Computed values

PET-MAD-S 1.6 (machine-learned potential) run on Mg6InGa5 (space group C2/m) finished: bulk modulus = 52 GPa
GGA-PBEsol run on TaPt (space group No. 129) finished: bulk modulus = 254 GPa
PET-OMAD-S (machine-learned potential) run on Pd4Ag5 (space group No. 139) finished: bulk modulus = 145 GPa
rVV10 run on TaSn2S3Se3 (space group P3m1) finished: bulk modulus = 38 GPa
GGA-PBEsol run on ScHfTaO6 (space group No. 102) finished: bulk modulus = 213 GPa
PET-OMat-S (machine-learned potential) run on TaTi5 (space group No. 191) finished: bulk modulus = 121 GPa
EAM (force field) run on FePd8CuNi (space group No. 8) finished: bulk modulus = 185 GPa
PET-MAD-S 1.6 (machine-learned potential) run on Al2TeSSe (space group No. 9) finished: bulk modulus = 26 GPa
PET-MAD-S 1.6 (machine-learned potential) run on Y2Ga6As3N5 (space group Amm2) finished: bulk modulus = 114 GPa
PET-OMat-S (machine-learned potential) run on TiV4Mo (space group No. 65) finished: bulk modulus = 162 GPa
GGA-PBEsol run on LaY2In6 (space group No. 191) finished: bulk modulus = 63 GPa
r²SCAN run on HfTiRh2Si2 (space group Pmn21) finished: bulk modulus = 202 GPa
GGA-PBEsol run on Cu3AlGa2Te6 (space group No. 157) finished: bulk modulus = 54 GPa
GGA-PBEsol run on Ti2V2Mn (space group No. 139) finished: bulk modulus = 166 GPa
GGA-PBEsol run on Mn2Co (space group I41/amd) (remark: not the ground state; doubtful) finished: bulk modulus = 198 GPa
EAM (force field) run on Pd5Au (space group No. 12) finished: bulk modulus = 185 GPa
GGA-PBEsol run on Ba4LaO5 (space group No. 79) finished: bulk modulus = 77 GPa
MACE-MPA-0 (machine-learned potential) run on Ag3Br2Cl2 (space group No. 2) finished: bulk modulus = 17 GPa
MACE-MPA-0 (machine-learned potential) run on In4TiVF2Cl8 (space group No. 139) finished: bulk modulus = 17 GPa
PET-OMAD-S (machine-learned potential) run on Pd6In3Sn5 (space group No. 8) finished: bulk modulus = 98 GPa
GGA-PBEsol run on La2AsSe (space group I41/amd) finished: bulk modulus = 75 GPa
GGA-PBEsol run on Cu2CdGeS3Te (space group Cm) finished: bulk modulus = 71 GPa
rVV10 run on SnGeS2Se2 (space group No. 11) finished: bulk modulus = 37 GPa
r²SCAN run on Co4Ga3Ge (space group P4/mmm) (remark: doubtful) finished: bulk modulus = 182 GPa
HSE run on Lu4Sc2IrO12 (space group No. 1) finished: bulk modulus = 162 GPa
r²SCAN run on LuAlC (space group No. 11) finished: bulk modulus = 114 GPa
PET-MAD-S 1.6+D3(BJ) (machine-learned potential) run on CsRbI2Cl12 (space group No. 166) finished: bulk modulus = 14 GPa
MACE-MPA-0 (machine-learned potential) run on TiTcCoSn (space group No. 216) finished: bulk modulus = 190 GPa
GGA-PBEsol run on CoPtNi2 (space group No. 123) finished: bulk modulus = 238 GPa
HSE run on AgCuGa2Te2Se2 (space group No. 5) finished: bulk modulus = 52 GPa
GGA-PBEsol run on HfTi3Ta4Cr4 (space group No. 10) finished: bulk modulus = 191 GPa
r²SCAN run on CuAuAl2Se4 (space group No. 82) finished: bulk modulus = 70 GPa